Calculated properties

r2SCAN shifted to the HSE06 gap gives ZnSr3Si2 [P21/c, #14] a theoretical onset above band gap of 0.08 eV, an onset of direct absorption at 10 per μm of 1.28 eV, a direct absorption at 589 nm of 35 per μm and an efficiency of an ideal solar cell 0.5 μm thick by direct absorption of 30.2 %.
r2SCAN+rVV10 predicts that Te3Br [P-1, #2] has an energy above hull of 43 meV/atom, a cohesive energy of 2.34 eV/atom, a density of 5.21 g/cm³ and a formation energy with spin-orbit coupling of -0.091 eV/atom.
r2SCAN predicts that PdYb2Ge6 [Cmce, #64] has a field gradient Vzz (Pd) of -4.95 ×10²¹ V/m², a field gradient's asymmetry (Pd) of 0.22, a quadrupole coupling size (Pd) of 79.0 MHz and a highest NQR line (Pd) of 23.5 MHz.
r2SCAN predicts that ScBaF5 [Immm, #71] has a hydrostatic bulk modulus of 58.7 GPa.
In the lab, ZnP2O6 (amorphous) shows a density of 2.88 g/cm³ (melt-quenched glass). r2SCAN predicts that ZnP2O6 [Cc] has an energy above hull of 15 meV/atom, a cohesive energy of 5.01 eV/atom and a density of 3.11 g/cm³.
r2SCAN gives Al2Cu4ZrSc [P4/mmm, #123] a shear modulus of 59.4 GPa, a Young's modulus of 155 GPa, a Poisson ratio of 0.30, a density of 6.26 g/cm³, a hydrostatic bulk modulus of 130 GPa and a universal anisotropy index of 0.70.
r2SCAN+rVV10 gives AuCs2ICl6 [I4/mmm, #139] a volume of 32.4 Å³ per atom.
r2SCAN predicts that Ga3Nb2 [Fdd2, #43] has a mean Bader basin volume (Nb) of 15.9 Å³ and a mean Bader basin volume (Ga) of 16.0 Å³.
r2SCAN predicts that Mn5SiP2 [Immm, #71] has a log moment slope with log volume of 1.43 and a hydrostatic bulk modulus of 66.2 GPa.
r2SCAN predicts that Au6CuMg [P4/mmm, #123] has a states at the Fermi level of 0.31 per eV per atom.
r2SCAN+U predicts that InNi3Rb2F12 [R-3m, #166] has a quadrupole coupling size (Ni) of 7.95 MHz, a highest NQR line (Ni) of 4.00 MHz, a field gradient Vzz (In) of 4.90 ×10²¹ V/m², a field gradient's asymmetry (In) of 0.00, a quadrupole coupling size (In) of 91.5 MHz and a highest NQR line (In) of 15.2 MHz.
r2SCAN predicts that TaV5Ru6 [Cmmm] has a states at Fermi level with spin-orbit coupling of 1.03 per eV per atom and a cohesive energy with spin-orbit coupling of 5.92 eV/atom.
r2SCAN predicts that RuNi3Y2 [R-3m, #166] (remark: metallic, and in good metals electrons carry most of the heat) has a bulk over shear modulus of 2.96, a longitudinal sound speed of 5.04 km/s, a transverse sound speed of 2.43 km/s, a mean sound speed of 2.73 km/s, a Debye temperature of 325 K and a minimum lattice thermal conductivity of 0.88 W/(m K).
r2SCAN shifted to the HSE06 gap predicts that GaAg2NaF6 [P21/c, #14] has an onset of direct absorption at 1 per μm of 4.81 eV, a theoretical onset above band gap of 0.70 eV, an onset of direct absorption at 10 per μm of 7.13 eV, a direct absorption at 589 nm of 0.00 per μm and an efficiency of an ideal solar cell 0.5 μm thick by direct absorption of 0.0 %.
r2SCAN+rVV10 gives Rb2SnP2 [Ibam] a hole mass (along c) of 0.84 m_e, a hole mass (along b) of 1.4 m_e and a hole mass (along a) of 4.3 m_e.
r2SCAN gives In2ZnF4 [I4/mmm, #139] a theoretical least direct gap of 2.94 eV.